Computed values

1. amorphous Si3N4 with 4.3 NH2 and 4.3 NH per nm², reaction N-H* + MoO2Cl2 → N-MoO2Cl* + HCl at a full inhibitor layer of CF3C2H4SH (bound by CF3C2H4SH + NH2* → C3H4SF3* + NH3; 3.4 per nm²), less one molecule per cell,, 1.16 nm² cell: rev-vdW-DF2//r²SCAN+rVV10 (remark: not checked against measurements; its edge-sharing tetrahedra may be unusually reactive; one patch of a glass that a learned potential made; the reference layer relaxed to a lower form; the slab has a lower form) reaction energy (from the separated reactants to the adsorbed products) 0.12 eV, reaction energy (from the separated reactants to the separated products) 0.56 eV
2. gas-phase dissociative electron attachment e⁻ + Mo(iPrCp)H → MoH + iPrCp⁻: PBE0-D3(BJ)//ωB97X-D3(BJ) (remark: not checked against measurements; a ground state's spin is unsure) thermochemical threshold energy at 0 K 1.29 eV
3. cubic Co (space group Fm-3m), C bound to a monovacancy, FM, C with 5 Co neighbors, vacancy formation energy included, C chemical potential from diamond: PBEsol on rescaled RPBE geometries (remark: not checked against measurements) solution energy (without zero-point energy) 2.09 eV
4. ZrO$_{2}$ (Pca2₁) doped with Ge at 6.25% of the cation sublattice, coherent with the (111) plane of the polar phase at +1% biaxial strain, in its own most stable orientation, one SQS supercell (Zr$_{30}$Ge$_{2}$O$_{64}$): r²SCAN+rVV10 (remark: not checked against measurements) shortest edge of the pseudocubic cell 5.051 Å, middle edge of the pseudocubic cell 5.075 Å, longest edge of the pseudocubic cell 5.328 Å
5. bixbyite In$_{2}$O$_{3}$, complex of substitutional carbon on the oxygen site and substitutional fluorine on the oxygen site ($\mathrm{C_{O}}$–$\mathrm{F_{O}}$), lowest-energy structure taken separately for each charge: HSE06 (remark: the pair may not be bound; not checked against measurements) relaxation volume (charge +3, Fermi level at the valence band top) 16.3 Å³, relaxation volume (charge +3, Fermi level at the conduction band bottom) 34.1 Å³, slope of the formation energy with tensile biaxial strain in the (001) plane (charge +3, Fermi level at the valence band top, minimum over orientations) -269 meV/%, slope of the formation energy with tensile biaxial strain in the (001) plane (charge +3, Fermi level at the valence band top, maximum over orientations) -79 meV/%, slope of the formation energy with tensile strain under uniaxial stress along [110] (charge +3, Fermi level at the valence band top, minimum over orientations) -92 meV/%, slope of the formation energy with tensile strain under uniaxial stress along [110] (charge +3, Fermi level at the valence band top, maximum over orientations) 26 meV/%
6. the reaction SiClI* → SiI* + Cl* on Si-terminated ZrSi2(021) (axes c < a < b): rev-vdW-DF2 (remark: not checked against measurements) reaction energy (each species adsorbed separately) -0.89 eV
7. decomposition of surface-bound CH$_{2}$NH to surface-bound CHNH and hydrogen adatom on Mo(110): rev-vdW-DF2 (remark: not checked against measurements) reaction energy (each species adsorbed separately) -0.63 eV
8. a-Al$_{2}$O$_{3}$ slab with 7.2 surface OH per nm², reaction MoCl5 → MoCl4* + Cl* at a full inhibitor layer of pivalic acid (bound by tBuCOOH + OH* → C5H9O2* + H2O; 3.6 per nm²), less one molecule per cell,, A = 1.11 nm², P = 10 Pa: transition-state theory on optB88-vdW//r²SCAN+rVV10 (remark: not checked against measurements; a surface atom is drawn up, over an unknown barrier; from a constrained structure, not a true saddle; in the adsorbed product the ligand only bridges to the surface; one patch of a glass that a learned potential made; other bonds change too; the constraint may raise the top; the slab has a lower form; with estimated vibrations) log10 of the reverse rate constant in s⁻¹ (400 °C) -2.9
9. gaseous AlMe(OCH2CF3), name: methyl(2,2,2-trifluoroethoxo)aluminium: ωB97M-V//ωB97X-D3(BJ) (remark: not checked against measurements) adiabatic ionization energy (the cation is rearranged) 5.92 eV
10. orthorhombic Ge1 Rh1 Ta1 (space group Pnma), crystal structure from r2SCAN, cell edges b, a, c in order of increasing length: PBEsol product ρλ of resistivity and mean free path (constant mean free path, along a) 60.2 ×10⁻¹⁶ Ω m², product ρλ of resistivity and mean free path (constant mean free path, along b) 48.7 ×10⁻¹⁶ Ω m², product ρλ of resistivity and mean free path (constant mean free path, along c) 69.5 ×10⁻¹⁶ Ω m², product ρλ of resistivity and mean free path (constant mean free path, from the conductivity's mean over directions) 58.2 ×10⁻¹⁶ Ω m²
11. amorphous HfO2 with 6.7 F per nm², reaction BuSH → SBu* + H* (by S-H scission; BuSH = butanethiol), 1.19 nm² cell: optB88-vdW//r²SCAN+rVV10 (remark: r2SCAN+rVV10 missed its lab check on barriers; includes a rearrangement of the surface; one patch of a glass that a learned potential made; the slab has a lower form) activation barrier (from the adsorbed state) 0.88 eV
12. thermal ALD of RuSi using Ru$_{3}$(CO)$_{12}$ followed by Si$_{3}$H$_{8}$ on Ru/Si-terminated CsCl-type RuSi(110), doses: 10 Pa for 2 s then 100 Pa for 10 s, with 5 s purges: a mean-field microkinetic model on RPBE//rev-vdW-DF2 (worse than guessing on published processes) (remark: this model missed its lab check; growth from the precursor alone may be false; the model has no sink for the precursor's carbon, so any that stays limits growth; unlimited, CVD-like growth from an endless supply of gas) net Ru growth per cycle (100 °C) 12 atoms/nm², net Si growth per cycle (100 °C) 14 atoms/nm²
13. regular Si-Si bond near the SiO$_{2}$/Si(001) interface (model 3), 1.6 Å into the Si from interface 1, total charge +1, reaction: Si-H-Si → Si-Si + H on a nearby anion: HISS + transition-state theory with a kT/h prefactor (remark: one path at one site in one model; not checked against measurements) log10 of the zero-point-corrected forward rate per second (at 125 °C) -7.8, log10 of the zero-point-corrected forward rate per second (at 400 °C) 0.9
14. SiCl$_{3}$OCH(CH$_{2}$N(CH$_{3}$)$_{2}$)(CH$_{3}$) adsorbed on Ni/Si-terminated NiSi(111): rev-vdW-DF2 (remark: this method missed its lab check on binding energies) harmonic free energy of adsorption at 10 Pa (200 °C) 0.05 eV, harmonic free energy of adsorption at 10 Pa (300 °C) 0.36 eV, harmonic free energy of adsorption at 10 Pa (400 °C) 0.66 eV
15. hexagonal La2O3 (space group P-3m1), N on O's site, in its lowest form at each charge: r²SCAN (remark: not checked against measurements) relaxation volume (charge -1, Fermi level at the valence band top) 2.6 Å³, relaxation volume (charge -1, Fermi level at the conduction band bottom) 2.4 Å³, slope of the formation energy with tensile biaxial strain in the (001) plane (charge -1, Fermi level at the valence band top) -91 meV/%, slope of the formation energy with tensile strain under uniaxial stress along [100] (charge -1, Fermi level at the valence band top) -17 meV/%
16. CoSi (space group P213), Mo on Si's site: RPBE + defect scattering theory (remark: not checked against measurements; only the initial slope, as a whole at.% may add far less; may not be converged with the cell's size) residual resistivity in the dilute limit 164 μΩ cm per at.%